Simulation summary

[BLYP] fcc Pt, under biaxial strain of -1.2% in the (111) plane: density of states at the Fermi level = 2.201 states/eV per atom, mean Fermi velocity = 3.653 10⁵ m/s, energy relative to the unstrained cell = 2.344 meV/atom, mean in-plane stress, positive in tension = -2.574 GPa